At the PBEsol+SOC level, the Co2Pt2Ni3 (100) surface (C2/m) (4.0 Å thick film) shows a surface energy of 2.62 J/m².
According to hybrid DFT (HSE06), the Ti3CN2 (100) surface (P4/nmm) (7.5 Å thick film) (remark: doubtful: it includes the strain energy of another functional's geometry) has a surface energy of 3.28 J/m².
According to DFT (r2SCAN), the (010) surface of La2NiTiO6 (P21/c) (8.3 Å film) has a surface energy of 1.26 J/m².
According to MACE-MPA-0 (machine-learned potential), the Ti2Co2Pd (101) surface (P4/mbm) (9.3 Å thick film) has a surface energy of 2.15 J/m².
According to hybrid DFT (HSE06), the Sc2MoO6 (001) surface (P42/mnm) (18.5 Å thick film) has a surface energy of 1.37 J/m².
According to DFT-LDA, the (101) surface of Zr2TiZn3 (P4/mmm) (9.2 Å film) (remark: doubtful: it includes the strain energy of another functional's geometry) has a surface energy of 2.23 J/m².
At the DFT (r2SCAN) level, the LaIrSn3 (100) surface (I4mm) (4.8 Å thick film) shows a surface energy of 0.81 J/m².
At the vdW-DF3-opt2 level, the In4GeS3 (100) surface (Pmmn) (13.9 Å thick film) (remark: doubtful: it includes the strain energy of another functional's geometry) shows a surface energy of 0.37 J/m².
At the hybrid DFT (HSE06) level, the Ta2Mo (110) surface (I4/mmm) (11.3 Å thick film) (remark: doubtful: it includes the strain energy of another functional's geometry) shows a surface energy of 2.76 J/m².
At the vdW-DF level, the YSc5P6 (010) surface (C2/m) (5.6 Å thick film) (remark: doubtful: it includes the strain energy of another functional's geometry) shows a surface energy of 1.67 J/m².
According to AM05, the KAuS3 (001) surface (C2/c) (10.3 Å thick film) (remark: doubtful: it includes the strain energy of another functional's geometry) has a surface energy of 0.08 J/m².
At the hybrid DFT (HSE06) level, the ordered AlAs0.4Sb0.6 (010) surface (Cm) (8.4 Å thick film) shows a surface energy of 0.65 J/m².